Formula	Space group	System	Functional	Remark	Result
amorphous InGaZnO4 (cooled at 270 K/ps)	-	Ga atom (neighbours O at 1.80, 1.88 and 1.89 Å; H at 1.61 Å; nearest metal Zn at 2.88 Å; 1.61 Å from the defect) at an O vacancy holding one H (charge +1; as H on metal; the missing O was bonded to 1 In and 2 Ga; nearest metals Ga at 1.8 Å, Ga at 2.0 Å, In at 2.5 Å, In at 3.2 Å and Zn at 3.2 Å)	HSE06 on r2SCAN geometries	such values missed their lab check; a learned potential made the glass; includes a lasting rearrangement of the glass	⁷¹Ga QCC (C_Q) -6.7 MHz; asymmetry parameter of the nuclear quadrupole interaction 0.37
I atom transfer from adsorbed SiI2CH2CHCH2 to the Si-terminated NiSi2(111) surface, leaving SiICH2CHCH2*	-	-	harmonic transition-state theory on RPBE//rev-vdW-DF2	-	log10 of the forward rate coefficient in s⁻¹ at 200 °C 6.5; log10 of the forward rate coefficient in s⁻¹ at 300 °C 7.6; log10 of the forward rate coefficient in s⁻¹ at 400 °C 8.4; log10 of the reverse reaction rate per site in s⁻¹ at unit coverages and 300 °C 4.1
copper	Fm-3m	(111) cleavage through a layer of substitutional Zr on Cu sites, Zr areal density 4.52 nm⁻², i.e. 1 per 4 in-plane primitive cells, uncharged cell, interlayer spacing 2.06 Å at the cut	PBEsol on rescaled r2SCAN geometries	the same calculation in r2SCAN missed its lab check	change in relaxed ideal work of fracture per Zr atom (energy at the new surface minus that in the bulk, negative if embrittling) -0.78 eV; change in relaxed work of separation ΔW_sep/W_sep,0 relative to the pure crystal -17.4 %
solid Si8H8O12 (SMILES O1[SiH]2O[SiH]3O[SiH]4O[SiH]1O[SiH]1O[SiH](O2)O[SiH](O3)O[SiH](O4)O1)	-	molecular solid, R-3, 1 f.u. per primitive cell	r2SCAN+rVV10//rev-vdW-DF2	the same calculation in rev-vdW-DF2 missed its lab check on differences between like compounds; melting and decomposition are ignored	log10 vapour pressure (Pa) at 25 °C -5.4; log10 vapour pressure (Pa) at 125 °C -0.2; log10 vapour pressure (Pa) at 175 °C 1.5; log10 vapour pressure (Pa) at 225 °C 2.9; solid–vapour equilibrium temperature at 1 Torr 468 K
calcium monosilicide	Cmcm	calcium antisite on the silicon site	RPBE + dilute-defect thermodynamics	not checked against measurements	effective formation energy at 300 °C in the stoichiometric crystal 3.15 eV; E_f^eff (300 °C, 0.2 at.% excess Ca) 0.70 eV; E_f^eff (300 °C, 0.2 at.% excess Si) 5.14 eV
amorphous oxide with a metal composition of In:Ga:Zn = 10:1:1	-	In atom (bonded to 7 O at 2.13 to 2.63 Å), defect-free, melt-quenched sample 4	DFT (r2SCAN)	such values missed their lab check, which had only other elements; a learned potential made the glass	¹¹⁵In nuclear quadrupole coupling constant (C_Q) 171 MHz; asymmetry parameter of the nuclear quadrupole interaction 0.54
isolated slab with 3 metal-atom layers built from bulk P42/nmc ZrO2 in the (101) orientation	-	indices referred to a 3.6 × 3.6 × 5.2 Å cell, in-plane lattice parameters optimized, as-cut areas used, clean surfaces	LDA on r2SCAN+rVV10 geometries	not checked against measurements; the film left that phase as it relaxed, and what it became depends on the search	surface excess energy per unit area relative to the parent crystal, averaged over both sides 1.047 J/m2; E_rel (reference: bulk monoclinic P21/c) 549.8 meV per cation; absolute vacuum-level difference between the two surfaces 0.00 eV
α-quartz silica	P3221	carbon-arsenic pair (C_O–As_Si), charge 0, spin 1/2, about C1 symmetry, nucleus: O with 2 Si at 1.60 to 1.61 Å, 2.87 Å from the atom with the most spin	r2SCAN on HSE06 geometries	in a test radical the isotropic part was over 25% off the all-electron value	Fermi contact hyperfine coupling a_iso of ¹⁷O -4.67 MHz; ¹⁷O anisotropic hfi parameter (A∥ − a)/2 -3.68 MHz
the gas-phase reaction Si(CH3)3(N(C(CH3)(NCH3))(CH3)) → Si(CH2)(CH3)(N(C(CH3)(NCH3))(CH3)) + CH4	-	-	PBE0-D3(BJ)	the same calculation in ωB97M-V missed its lab check on main-group barriers	activation enthalpy ΔH‡ at 298 K, one step 307.9 kJ/mol; activation entropy at 298 K and 1 bar (one step) 2 J/(mol K)
interstitial H at the asymmetric 52.2° grain boundary (3 -4 0)/(2 -11 10) (Σ75) in bcc Mo	-	site ranked 24 of 210 from the most stable by a learned potential, 0.67 solute atoms per nm²	PBEsol + Landauer transport	the same calculation in r2SCAN missed its lab check on pure metals' clean boundaries	excess specific resistance relative to the clean boundary 0.024 fΩ m²; area-normalized resistance 0.930 fΩ m²; average electron reflection coefficient, incident from the (3 -4 0) grain 53.4 %; average electron reflection coefficient, incident from the (2 -11 10) grain 52.7 %; areal Landauer conductance 0.5707 ×10¹⁵ S/m²
cubic strontium titanate	Pm-3m	yttrium-on-strontium substitution	DD-RSH-CAM	-	nearest-neighbour distance dNN of Y (neighbour: O), charge +1 2.28 Å; Y displacement from the ideal lattice site, charge state +1 0.38 Å; nearest-neighbour distance dNN of Y (neighbour: O), charge 0 2.33 Å; Y displacement from the ideal lattice site, charge state 0 0.33 Å
L10 PtZn	-	r²SCAN geometry	HSE06 + Boltzmann transport with a constant mean free path	not checked against measurements	orbital magnetoresistance with the field perpendicular to the current (three-axis average, field × mean free path = 100 T nm) 0.39 %; orbital magnetoresistance with the field perpendicular to the current (three-axis average, field × mean free path = 1000 T nm) 16 %; ordinary (orbital) longitudinal magnetoresistance averaged over three axes at a field–mean-free-path product of 100 T nm 0.076 %; ordinary (orbital) longitudinal magnetoresistance averaged over three axes at a field–mean-free-path product of 1000 T nm 1.7 %